orthorhombic MgBe2Se3 (Cmc21) was studied in r²SCAN+rVV10, where its volume equals 20 Å³/atom.

orthorhombic Nb4Cr2Si5 (Ibam) was studied in r²SCAN, with independent particles, where its film's extinction coefficient k at 365 nm equals 2.57 and its film's refractive index n at 365 nm equals 3.15.